At the rev-vdW-DF2 level, the reaction Ru(PhEt)(chd)* + O* → Ru(cyclo[C(CH2CH2)CHCHCHCHCH])(chd)* + OH* on Ru(10-15) (PhEt: ethylbenzene, chd: 1,3-cyclohexadiene) (remark: the barrier may be far too high, as the path may not begin at the reactant's lowest pose) shows a C-H distance in the transition state (breaking bond) of 1.44 Å, a H-O distance in the transition state (forming bond) of 1.21 Å, a magnitude of the transition state's imaginary frequency (rigid slab) of 1428 cm-1, a net Bader charge on the adsorbate in the transition state of -1.52 e and a zero-point correction to the forward barrier of -0.18 eV.